First-principles data

| compound | system | functional | remark | result |
|---|---|---|---|---|
| amorphous TiO<sub>2</sub> surface bearing 4.1 OH groups per nm² | reaction [C4H9S]* + MoO2Cl2 → Cl* + [C4H9S]MoO2Cl at a full inhibitor layer of butanethiol (bound by BuSH + OH* → C4H9S* + H2O; 2.7 per nm²), in-plane cell area 1.46 nm², pressure of the gas 10 Pa | transition-state theory on HSE06-D3(BJ)//r²SCAN+rVV10 | not checked against measurements; no saddle was found; one patch of a glass that a learned potential made; the products lie above the transition state; with estimated vibrations | log10 of the reaction probability per collision (400 °C) -0.3 |
| bare (0001) face of ruthenium | reaction CoCp(CO)2 → Co(C5H5)(CO)* + CO* (CoCp(CO)2 = dicarbonyl(cyclopentadienyl)cobalt), in-plane cell area 1.01 nm², pressure of the gas 10 Pa | transition-state theory on rev-vdW-DF2//r²SCAN+rVV10 | this method missed its lab check on sticking probabilities; an upper limit; no saddle was found | log10 of the reaction probability per collision (250 °C) 0.0 |
| gas-phase ligand exchange Pt(MeCp)(CH3)3 + AlCl3 → Pt(CH3)3Cl + Al(MeCp)Cl2 | - | transition-state theory with Eckart tunneling on ωB97M-V//ωB97X-D3(BJ) | not checked against measurements; in ωB97M-V at 300 °C it's limited by the products' separation, so only an upper bound; overstated, as the saddle lies below the reactants | log10 of the reaction probability per collision (100 °C, high-pressure limit) -12.6; log10 of the reaction probability per collision (200 °C, high-pressure limit) -9.7; log10 of the reaction probability per collision (300 °C, high-pressure limit) -7.8; log10 of the reaction probability per collision (400 °C, high-pressure limit) -6.5 |
| gas-phase silylation reaction GaF<sub>3</sub> + SiH<sub>2</sub>Cl<sub>2</sub> → Ga(SiHCl<sub>2</sub>)F<sub>2</sub> + HF | - | transition-state theory with Eckart tunneling on ωB97M-V//ωB97X-D3(BJ) | not checked against measurements | log10 of the reaction probability per collision (100 °C, high-pressure limit) -23.4; log10 of the reaction probability per collision (200 °C, high-pressure limit) -19.5; log10 of the reaction probability per collision (300 °C, high-pressure limit) -16.9; log10 of the reaction probability per collision (400 °C, high-pressure limit) -15.1 |
| bare W(110) | reaction MoO2Cl2 → MoO2Cl* + Cl*, 1.13 nm² cell, gas at 10 Pa | transition-state theory on rev-vdW-DF2//r²SCAN+rVV10 | this method missed its lab check on sticking probabilities; an upper limit; no saddle was found | log10 of the reaction probability per collision (250 °C) 0.0 |
| the gas-phase reaction MoO2Br2 + Si(OH)(OSiH3)3 → MoO(OSi(OSiH3)3)(OH)Br2 | second reactant: a molecular model of a lone silanol; surface modeled: silica | transition-state theory with Eckart tunneling on ωB97M-V//ωB97X-D3(BJ) | not checked against measurements | log10 of the reaction probability per collision (100 °C, high-pressure limit) -16.7; log10 of the reaction probability per collision (200 °C, high-pressure limit) -15.0; log10 of the reaction probability per collision (300 °C, high-pressure limit) -13.9; log10 of the reaction probability per collision (400 °C, high-pressure limit) -13.0 |
| bare TiN(100) | reaction [C5H7O2]* + Ru(C6H6)(chd) → [C5H7O2]Ru(C6H6)* + chd (Ru(C6H6)(chd) = (benzene)(1,3-cyclohexadiene)ruthenium) at a full inhibitor layer of acetylacetone (enol) (bound by Hacac → C5H7O2* + ½ H2; 3.4 per nm²), 1.78 nm² cell, gas at 10 Pa | transition-state theory on rev-vdW-DF2//r²SCAN+rVV10 | not checked against measurements; from a constrained structure, not a true saddle; with estimated vibrations | log10 of the reaction probability per collision (250 °C) -53.6 |
| bare (111) face of copper | reaction Hf(NO3)4 → HfN4O12* (with its ring open), in-plane cell area 0.88 nm², pressure of the gas 10 Pa | transition-state theory on rev-vdW-DF2//r²SCAN+rVV10 | this method missed its lab check on sticking probabilities; an upper limit; no saddle was found | log10 of the reaction probability per collision (250 °C) 0.0 |
| gas-phase oxygen transfer Ru(tmm)(CO)2 + N2O → RuO(tmm)(CO)2 + N2 | tmm: trimethylenemethane | transition-state theory with Eckart tunneling on ωB97M-V//ωB97X-D3(BJ) | this method missed its lab check on rates; needs a change of spin, so may be far slower | log10 of the reaction probability per collision (100 °C, singlet path, high-pressure limit) -19.8; log10 of the reaction probability per collision (200 °C, singlet path, high-pressure limit) -16.4; log10 of the reaction probability per collision (300 °C, singlet path, high-pressure limit) -14.1; log10 of the reaction probability per collision (400 °C, singlet path, high-pressure limit) -12.5 |
| gas-phase silylation reaction SiH(CH<sub>3</sub>)<sub>3</sub> + SiH<sub>4</sub> → CH<sub>3</sub>SiH(CH<sub>3</sub>)SiH<sub>3</sub> + CH<sub>4</sub> | - | transition-state theory with Eckart tunneling on ωB97M-V//ωB97X-D3(BJ) | not checked against measurements | log10 of the reaction probability per collision (100 °C, high-pressure limit) -48.0; log10 of the reaction probability per collision (200 °C, high-pressure limit) -38.6; log10 of the reaction probability per collision (300 °C, high-pressure limit) -32.5; log10 of the reaction probability per collision (400 °C, high-pressure limit) -28.1 |
| gas-phase reaction HfCp2Cl2 + Si(OH)(CH3)(OSiH3)2 → Hf(OSi(CH3)(OSiH3)2)Cp2Cl + HCl | second reactant: a molecular model of a silanol beside a methyl; surface modeled: a low-k organosilicate | transition-state theory with Eckart tunneling on ωB97M-V//ωB97X-D3(BJ) | not checked against measurements; overstated, as the saddle lies below the reactants | log10 of the reaction probability per collision (100 °C, high-pressure limit) -6.8; log10 of the reaction probability per collision (200 °C, high-pressure limit) -7.1; log10 of the reaction probability per collision (300 °C, high-pressure limit) -7.3; log10 of the reaction probability per collision (400 °C, high-pressure limit) -7.5 |
| bare (110) face of molybdenum | reaction Mo(NMe2)4 → C8H23MoN4* + H* (by C-H scission; Mo(NMe2)4 = tetrakis(dimethylamido)molybdenum) at a full inhibitor layer of butanethiol (bound by BuSH → C4H9S* + ½ H2; 5.9 per nm²), less one molecule per cell,, in-plane cell area 1.54 nm², pressure of the gas 10 Pa | transition-state theory on rev-vdW-DF2//r²SCAN+rVV10 | not checked against measurements; a higher saddle may lie on the way; an unconfirmed saddle; with estimated vibrations | log10 of the reaction probability per collision (250 °C) -39.0 |
| gas-phase reaction HfI4 + Si(OH)(OSiH3)3 → Hf(OSi(OSiH3)3)I3 + HI | second reactant: a molecular model of a lone silanol; surface modeled: silica | transition-state theory with Eckart tunneling on ωB97M-V//ωB97X-D3(BJ) | not checked against measurements; another of the model's groups binds in the highest saddle, which may lie too low; overstated, as the saddle lies below the reactants | log10 of the reaction probability per collision (100 °C, high-pressure limit) -5.4; log10 of the reaction probability per collision (200 °C, high-pressure limit) -5.9; log10 of the reaction probability per collision (300 °C, high-pressure limit) -6.3; log10 of the reaction probability per collision (400 °C, high-pressure limit) -6.4 |
| the gas-phase abstraction Ir(acac)(CO)2 + Cl → Ir(CH3C(O)CHC(CH2)O)(CO)2 + HCl | acac: acetylacetonate | transition-state theory with Eckart tunneling on ωB97M-V//ωB97X-D3(BJ) | not checked against measurements; the pair may be trapped as a complex | log10 of the reaction probability per collision (100 °C, high-pressure limit) -2.0; log10 of the reaction probability per collision (200 °C, high-pressure limit) -2.1; log10 of the reaction probability per collision (300 °C, high-pressure limit) -2.1; log10 of the reaction probability per collision (400 °C, high-pressure limit) -2.1 |
| AlN(0001), with NH2 on three in four of the top Al atoms and NH3 on the rest | reaction N-H* + Mo(NtBu)2(NMe2)2 → N-Mo(NtBu)2(NMe2)* + HNMe2 (Mo(NtBu)2(NMe2)2 = bis(tert-butylimido)bis(dimethylamido)molybdenum), 1.00 nm² cell, gas at 10 Pa | transition-state theory on r²SCAN+rVV10 | this method missed its lab check on sticking probabilities; a lower path may exist; the polar slab has an unscreened field | log10 of the reaction probability per collision (250 °C) -13.1 |
| gas-phase protolysis Ru(EtCp)(dmpd) + HCl → Ru(dmpd)Cl + EtCpH | EtCpH: 1-ethylcyclopentadiene, dmpd: 2,4-dimethylpentadienyl | transition-state theory with Eckart tunneling on ωB97M-V//ωB97X-D3(BJ) | this method missed its lab check on rates | log10 of the reaction probability per collision (100 °C, high-pressure limit) -21.0; log10 of the reaction probability per collision (200 °C, high-pressure limit) -17.5; log10 of the reaction probability per collision (300 °C, high-pressure limit) -15.3; log10 of the reaction probability per collision (400 °C, high-pressure limit) -13.6 |
| gas-phase addition Mo((CH3)3CN)2(N(CH3)2)2 + H2 → MoH((CH3)3CNH)((CH3)3CN)(N(CH3)2)2 | - | transition-state theory with Eckart tunneling on ωB97M-V//ωB97X-D3(BJ) | not checked against measurements; may be far slower at low pressure | log10 of the reaction probability per collision (100 °C, high-pressure limit) -26.5; log10 of the reaction probability per collision (200 °C, high-pressure limit) -22.1; log10 of the reaction probability per collision (300 °C, high-pressure limit) -19.1; log10 of the reaction probability per collision (400 °C, high-pressure limit) -16.9 |
| the gas-phase ligand exchange GeCl4 + Al(C2H5)3 → GeCl3CH2CH3 + Al(C2H5)2Cl | - | transition-state theory with Eckart tunneling on ωB97M-V//ωB97X-D3(BJ) | not checked against measurements | log10 of the reaction probability per collision (100 °C, high-pressure limit) -12.8; log10 of the reaction probability per collision (200 °C, high-pressure limit) -11.4; log10 of the reaction probability per collision (300 °C, high-pressure limit) -10.5; log10 of the reaction probability per collision (400 °C, high-pressure limit) -9.9 |
| the gas-phase ligand exchange TaCl5 + SiH2I2 → TaCl4I + SiH2ClI | - | transition-state theory with Eckart tunneling on ωB97M-V//ωB97X-D3(BJ) | not checked against measurements | log10 of the reaction probability per collision (100 °C, high-pressure limit) -15.4; log10 of the reaction probability per collision (200 °C, high-pressure limit) -13.3; log10 of the reaction probability per collision (300 °C, high-pressure limit) -12.0; log10 of the reaction probability per collision (400 °C, high-pressure limit) -11.1 |
| the gas-phase reaction MoCl5 + Si(NH2)(OSiH3)3 → Mo(NHSi(OSiH3)3)Cl4 + HCl | second reactant: a molecular model of an amino group on oxide; surface modeled: silicon oxynitride | transition-state theory with Eckart tunneling on ωB97M-V//ωB97X-D3(BJ) | not checked against measurements | log10 of the reaction probability per collision (100 °C, high-pressure limit) -8.8; log10 of the reaction probability per collision (200 °C, high-pressure limit) -8.6; log10 of the reaction probability per collision (300 °C, high-pressure limit) -8.4; log10 of the reaction probability per collision (400 °C, high-pressure limit) -8.3 |
| gas-phase oxidative addition Rh(MeCp) + H2O → RhH(MeCp)(OH) | - | transition-state theory with Eckart tunneling on ωB97M-V//ωB97X-D3(BJ) | this method missed its lab check on rates; needs a change of spin, so may be far slower; may be far slower at low pressure | log10 of the reaction probability per collision (100 °C, singlet path, high-pressure limit) -9.3; log10 of the reaction probability per collision (200 °C, singlet path, high-pressure limit) -8.4; log10 of the reaction probability per collision (300 °C, singlet path, high-pressure limit) -7.8; log10 of the reaction probability per collision (400 °C, singlet path, high-pressure limit) -7.3 |
| gas-phase reaction MoO2Br2 + HOSiH2OSiH2OH → MoO(OSiH2OSiH2OH)(OH)Br2 | path: proton relay through the neighboring OH; second reactant: a molecular model of a pair of neighbouring silanols; surface modeled: silica | transition-state theory with Eckart tunneling on ωB97M-V//ωB97X-D3(BJ) | not checked against measurements; the direct proton transfer may be lower | log10 of the reaction probability per collision (100 °C, high-pressure limit) -13.9; log10 of the reaction probability per collision (200 °C, high-pressure limit) -12.7; log10 of the reaction probability per collision (300 °C, high-pressure limit) -11.8; log10 of the reaction probability per collision (400 °C, high-pressure limit) -11.2 |
| gas-phase abstraction reaction of SiHCl<sub>3</sub> with SiCl<sub>3</sub> to give SiHCl<sub>2</sub> and SiCl<sub>4</sub> | - | transition-state theory with Eckart tunneling on ωB97M-V//ωB97X-D3(BJ) | - | log10 of the reaction probability per collision (100 °C, high-pressure limit) -14.9; log10 of the reaction probability per collision (200 °C, high-pressure limit) -12.7; log10 of the reaction probability per collision (300 °C, high-pressure limit) -11.3; log10 of the reaction probability per collision (400 °C, high-pressure limit) -10.3 |
| amorphous Al2O3 with 7.2 OH per nm² | reaction [C4H9O3P]H* + Mo(NtBu)2(NMe2)2 → [C4H9O3P]Mo(NtBu)2(NMe2)* + HNMe2 (Mo(NtBu)2(NMe2)2 = bis(tert-butylimido)bis(dimethylamido)molybdenum) at a full inhibitor layer of butylphosphonic acid (bound by BuPO3H2 + OH* → PC4H10O3* + H2O; 5.4 per nm²), 1.11 nm² cell, gas at 10 Pa | transition-state theory on r²SCAN+rVV10 | not checked against measurements; one patch of a glass that a learned potential made; the reference layer relaxed to a lower form; the slab has a lower form; with estimated vibrations | log10 of the reaction probability per collision (250 °C) -11.4 |
| gas-phase formation of MoO<sub>2</sub>(CH<sub>3</sub>O)Br and HBr from MoO<sub>2</sub>Br<sub>2</sub> and CH<sub>3</sub>OH by protonolysis | - | transition-state theory with Eckart tunneling on ωB97M-V//ωB97X-D3(BJ) | this method missed its lab check on rates | log10 of the reaction probability per collision (100 °C, high-pressure limit) -9.7; log10 of the reaction probability per collision (200 °C, high-pressure limit) -8.8; log10 of the reaction probability per collision (300 °C, high-pressure limit) -8.1; log10 of the reaction probability per collision (400 °C, high-pressure limit) -7.6 |
| hydroxylated (-111) surface of monoclinic ZrO<sub>2</sub>, with 4.5 bridging OH groups per nm² | reaction OH* + EtOH → OEt* + H2O (EtOH = ethanol), in-plane cell area 1.33 nm², pressure of the gas 10 Pa | transition-state theory on ωB97M-V//r²SCAN+rVV10 | r2SCAN+rVV10 missed its lab check on sticking probabilities; an upper limit; no saddle was found | log10 of the reaction probability per collision (250 °C) -0.1 |
| formation of MoO(SiH<sub>2</sub>ClO)Cl<sub>3</sub> from MoO<sub>2</sub>Cl<sub>2</sub> and SiH<sub>2</sub>Cl<sub>2</sub> via gas-phase addition | - | transition-state theory with Eckart tunneling on ωB97M-V//ωB97X-D3(BJ) | not checked against measurements; may be far slower at low pressure | log10 of the reaction probability per collision (100 °C, high-pressure limit) -16.9; log10 of the reaction probability per collision (200 °C, high-pressure limit) -14.6; log10 of the reaction probability per collision (300 °C, high-pressure limit) -13.1; log10 of the reaction probability per collision (400 °C, high-pressure limit) -12.0 |
| the gas-phase reaction WCl5 + Si(NH2)4 → W(NH2)Cl4 + SiCl(NH2)3 | second reactant: a molecular model of an amino group; surface modeled: silicon nitride | transition-state theory with Eckart tunneling on ωB97M-V//ωB97X-D3(BJ) | not checked against measurements; another of the model's groups binds in the highest saddle, which may lie too low; overstated, as the saddle lies below the reactants; strong spin-orbit coupling is left out | log10 of the reaction probability per collision (100 °C, high-pressure limit) -3.5; log10 of the reaction probability per collision (200 °C, high-pressure limit) -4.3; log10 of the reaction probability per collision (300 °C, high-pressure limit) -4.8; log10 of the reaction probability per collision (400 °C, high-pressure limit) -5.2 |
| gas-phase abstraction from Zn(C<sub>2</sub>H<sub>5</sub>)<sub>2</sub> by atomic hydrogen to form Zn(C<sub>2</sub>H<sub>4</sub>)(C<sub>2</sub>H<sub>5</sub>) and H<sub>2</sub> | - | transition-state theory with Eckart tunneling on ωB97M-V//ωB97X-D3(BJ) | - | log10 of the reaction probability per collision (100 °C, high-pressure limit) -5.2; log10 of the reaction probability per collision (200 °C, high-pressure limit) -4.6; log10 of the reaction probability per collision (300 °C, high-pressure limit) -4.1; log10 of the reaction probability per collision (400 °C, high-pressure limit) -3.8 |
| oxidative-addition pathway from Ir(acac)(CO) + CH<sub>3</sub>OH to IrH(CH<sub>3</sub>O)(acac)(CO) in the gas phase | acac: acetylacetonate | transition-state theory with Eckart tunneling on ωB97M-V//ωB97X-D3(BJ) | this method missed its lab check on rates; overstated, as the saddle lies below the reactants; may be far slower at low pressure | log10 of the reaction probability per collision (100 °C, high-pressure limit) -0.1; log10 of the reaction probability per collision (200 °C, high-pressure limit) -0.7; log10 of the reaction probability per collision (300 °C, high-pressure limit) -1.5; log10 of the reaction probability per collision (400 °C, high-pressure limit) -2.0 |
| clean (001) surface of C54-type TiSi<sub>2</sub> | reaction Hf(NO3)4 → HfN3O10* + NO2* (in which further bonds part too), in-plane cell area 1.57 nm², pressure of the gas 10 Pa | transition-state theory on rev-vdW-DF2//r²SCAN+rVV10 | this method missed its lab check on sticking probabilities; a lower, reacted state exists; an upper limit; no saddle was found; the slab has a lower form | log10 of the reaction probability per collision (250 °C) 0.0 |
| gas-phase reaction MoH2Cp2 + Si(OH)(OSiH3)3 → MoH(OSi(OSiH3)3)Cp2 + H2 | second reactant: a molecular model of a lone silanol; surface modeled: silica | transition-state theory with Eckart tunneling on ωB97M-V//ωB97X-D3(BJ) | not checked against measurements | log10 of the reaction probability per collision (100 °C, high-pressure limit) -27.5; log10 of the reaction probability per collision (200 °C, high-pressure limit) -23.1; log10 of the reaction probability per collision (300 °C, high-pressure limit) -20.3; log10 of the reaction probability per collision (400 °C, high-pressure limit) -18.2 |